Computed values

Na2ZnS2 (space group Ibam, orthorhombic) was studied in derived from HSE06, and from the study of self-trapping (r²SCAN, with the carrier's self-interaction removed), with any spin-orbit correction, where its theoretical band gap, with any spin-orbit shift, less the depth of the self-trapped hole's level equals 2.56 eV. Within derived from HSE06, and from the study of self-trapping (r²SCAN, with the carrier's self-interaction removed), with any spin-orbit correction, Y3BiS6 (space group P21/m, monoclinic) is found to have a theoretical band gap, with any spin-orbit shift, less the depth of the self-trapped hole's level of 0.81 eV. tetraphosphorus hexasulfide (space group P21/m, monoclinic) was studied in derived from HSE06, and from the study of self-trapping (r²SCAN+rVV10, with the carrier's self-interaction removed), with any spin-orbit correction, where its theoretical band gap, with any spin-orbit shift, less the depth of the self-trapped hole's level equals 2.57 eV. K3I2Br (space group P-3m1, trigonal) was studied in derived from HSE06, and from the study of self-trapping (r²SCAN, with the carrier's self-interaction removed), with any spin-orbit correction, where its theoretical band gap, with any spin-orbit shift, less the depth of the self-trapped hole's level equals 2.25 eV. Within derived from HSE06, and from the study of self-trapping (r²SCAN, with the carrier's self-interaction removed), with any spin-orbit correction, Cs2SiS3 (space group C2/m) is found to have a theoretical band gap, with any spin-orbit shift, less the depth of the self-trapped hole's level of 2.59 eV. MgBeO2 (space group I-42d, tetragonal) was studied in derived from HSE06, and from the study of self-trapping (r²SCAN, with the carrier's self-interaction removed), with any spin-orbit correction, where its theoretical band gap, with any spin-orbit shift, less the depth of the self-trapped hole's level equals 3.67 eV. indium oxyhydroxide (space group Pmn21, orthorhombic) was studied in derived from HSE06, and from the study of self-trapping (r²SCAN, with the carrier's self-interaction removed), with any spin-orbit correction, where its theoretical band gap, with any spin-orbit shift, less the depth of the self-trapped hole's level equals 1.87 eV. Ge5F12 (space group P21/c, monoclinic) was studied in derived from HSE06, and from the study of self-trapping (r²SCAN+rVV10, with the carrier's self-interaction removed), with any spin-orbit correction, where its theoretical band gap, with any spin-orbit shift, less the depth of the self-trapped hole's level equals 2.38 eV. Within derived from HSE06, and from the study of self-trapping (r²SCAN, with the carrier's self-interaction removed), with any spin-orbit correction, rubidium rhodizonate (space group C2/m, monoclinic) is found to have a theoretical band gap, with any spin-orbit shift, less the depth of the self-trapped hole's level of 0.50 eV. Within derived from HSE06, and from the study of self-trapping (r²SCAN, with the carrier's self-interaction removed), with any spin-orbit correction, AgMg2GaS4 (space group I-42m, tetragonal) is found to have a theoretical band gap, with any spin-orbit shift, less the depth of the self-trapped hole's level of 2.75 eV. Mg2GeO4 (space group Fd-3m) was studied in derived from HSE06, and from the study of self-trapping (r²SCAN, with the carrier's self-interaction removed), with any spin-orbit correction, where its theoretical band gap, with any spin-orbit shift, less the depth of the self-trapped hole's level equals 3.34 eV. Within derived from HSE06, and from the study of self-trapping (r²SCAN, with the carrier's self-interaction removed), with any spin-orbit correction, Sc2(SeO3)3 (space group P63/m) is found to have a theoretical band gap, with any spin-orbit shift, less the depth of the self-trapped hole's level of 3.60 eV. BaGeTeO6 (space group P312, trigonal) was studied in derived from HSE06, and from the study of self-trapping (r²SCAN, with the carrier's self-interaction removed), with any spin-orbit correction, where its theoretical band gap, with any spin-orbit shift, less the depth of the self-trapped hole's level equals 2.33 eV. Within derived from HSE06, and from the study of self-trapping (r²SCAN, with the carrier's self-interaction removed), with any spin-orbit correction, SbO(PO4) (space group C2/c, monoclinic) is found to have a theoretical band gap, with any spin-orbit shift, less the depth of the self-trapped hole's level of 2.54 eV. Within derived from HSE06, and from the study of self-trapping (r²SCAN, with the carrier's self-interaction removed), with any spin-orbit correction, trigonal Na3InCl6 (space group P-31c) is found to have a theoretical band gap, with any spin-orbit shift, less the depth of the self-trapped hole's level of 2.15 eV. Cs3(SH)S (space group P21/c, monoclinic) was studied in derived from HSE06, and from the study of self-trapping (r²SCAN+rVV10, with the carrier's self-interaction removed), with any spin-orbit correction, where its theoretical band gap, with any spin-orbit shift, less the depth of the self-trapped hole's level equals 1.82 eV. Bi2MgTiO6 (space group R3) was studied in derived from HSE06, and from the study of self-trapping (r²SCAN+rVV10, with the carrier's self-interaction removed), with any spin-orbit correction, where its theoretical band gap, with any spin-orbit shift, less the depth of the self-trapped hole's level equals 2.30 eV. Tl2(IO3)3 (space group P-1) was studied in derived from HSE06, and from the study of self-trapping (r²SCAN, with the carrier's self-interaction removed), with any spin-orbit correction, where its theoretical band gap, with any spin-orbit shift, less the depth of the self-trapped hole's level equals 1.07 eV. La4Al2O9 (space group P21/c, monoclinic) was studied in derived from HSE06, and from the study of self-trapping (r²SCAN, with the carrier's self-interaction removed), with any spin-orbit correction, where its theoretical band gap, with any spin-orbit shift, less the depth of the self-trapped hole's level equals 4.01 eV.